Computed values

[GW (G0W0@PBE)] SrS (Fm-3m), on the lattice of SrSe: calculated smallest direct gap = 4.602 eV [measured: unstrained SrS (NaCl structure, Fm-3m): smallest direct gap = 4.83 eV (2 K, at X)]
[GW (G0W0@PBE)] hexagonal lanthana, +1.5% strain applied along the [1-100] axis: calculated smallest direct gap = 5.521 eV [measured: La2O3 (C-form, Ia-3): optical gap = 5.6 eV (film, onset of strong absorption, UV absorption edge)]